Simulation summary

Al3P2As (P3m1), applied [1-100]–[11-20] shear of +4.5%
functional: LDA
average nearest-neighbor distance: 2.360 Å
smallest first-neighbour distance of phosphorus: 2.353 Å
longest P–neighbour distance in the first coordination sphere: 2.388 Å

B2 MgAu (Pm-3m), +3% biaxial strain in the (111) plane, other dimensions held
functional: PBE
average nearest-neighbor distance: 2.861 Å
smallest first-neighbour distance of gold: 2.861 Å
longest Au–neighbour distance in the first coordination sphere: 2.937 Å

CaFe2S4 (calcium iron sulfide) (Imma), fixed CaFe2Se4 cell
functional: PBE
average nearest-neighbor distance: 2.398 Å
average distance from the S site to its 4 nearest neighbors: 2.541 Å

Cd3Se3O10 (P2_1), -4.5% equibiaxial strain in (010), other strain components zero
functional: PBEsol
average nearest-neighbor distance: 1.790 Å
smallest first-neighbour distance of oxygen: 1.649 Å
longest O–neighbour distance in the first coordination sphere: 1.763 Å

K2RuCl3Br3 (R3m), +3% equibiaxial strain in (0001), other strain components zero
functional: PBE
average nearest-neighbor distance: 2.674 Å
smallest first-neighbour distance of potassium: 3.504 Å
longest K–neighbour distance in the first coordination sphere: 3.805 Å

GaAlP2 (gallium aluminum phosphide) (P3m1), +3% strain along [0001], no Poisson relaxation
functional: LDA
average nearest-neighbor distance: 2.360 Å
smallest first-neighbour distance of phosphorus: 2.359 Å
longest P–neighbour distance in the first coordination sphere: 2.414 Å

Tl4O3 (thallium oxide) (P2_1/m), fixed In4O3 cell
functional: PBE+D3(BJ)
average nearest-neighbor distance: 2.326 Å
average distance from the Tl site to its first coordination shell: 2.355 Å

hafnium indium carbide MAX phase (P6_3/mmc), +2.4% strain along [1-100], no Poisson relaxation
functional: PBE
average nearest-neighbor distance: 2.505 Å
smallest first-neighbour distance of hafnium: 2.282 Å
longest Hf–neighbour distance in the first coordination sphere: 2.309 Å

ZnSiCl6, two-dimensional structure
functional: PBEsol
average nearest-neighbor distance: 2.247 Å
height difference Δz between the highest and lowest atoms: 2.608 Å
cell parameter a: 5.981 Å
average distance from the Si site to its 6 nearest neighbors: 2.220 Å

CsPt2Se3 (cesium platinum selenide) (R-3m), fixed CsPt2S3 cell
functional: r2SCAN
average nearest-neighbor distance: 2.621 Å
average distance from the Se site to its 3 nearest neighbors: 2.453 Å

GeSb2SeTe3, two-dimensional structure, uniaxial Δa/a0 = -1%, with a the shortest lattice vector
functional: PBEsol
average nearest-neighbor distance: 2.906 Å
height difference Δz between the highest and lowest atoms: 10.67 Å
smallest first-neighbour distance of tellurium: 2.772 Å
longest Te–neighbour distance in the first coordination sphere: 3.171 Å
resulting in-plane strain in the transverse direction: 0.233 %

HfZrS4, sheet, on the lattice of HfTiS4
functional: PBE
average nearest-neighbor distance: 2.532 Å
height difference Δz between the highest and lowest atoms: 3.011 Å
average distance from the Zr site to its 6 nearest neighbors: 2.546 Å

Pt-Ni-Cu compound Pt2NiCu3 (Cm), -3% equibiaxial strain in (001), other strain components zero
functional: PBEsol
average nearest-neighbor distance: 2.468 Å
smallest first-neighbour distance of nickel: 2.439 Å
longest Ni–neighbour distance in the first coordination sphere: 2.817 Å

InScO3 (P3m1), on the lattice of YScO3
functional: PBE
average nearest-neighbor distance: 2.177 Å
average distance from the In site to its 7 nearest neighbors: 2.345 Å

Sr-Au compound Sr3Au2 (R-3), applied [0001]–[11-20] shear of +3.38%
functional: PBE
average nearest-neighbor distance: 3.214 Å
smallest first-neighbour distance of gold: 3.143 Å
longest Au–neighbour distance in the first coordination sphere: 3.694 Å

Hf2Sn2TeS3Se4, two-dimensional structure, -1% in-plane biaxial strain
functional: PBE
average nearest-neighbor distance: 2.594 Å
height difference Δz between the highest and lowest atoms: 3.408 Å
smallest first-neighbour distance of hafnium: 2.448 Å
longest Hf–neighbour distance in the first coordination sphere: 2.993 Å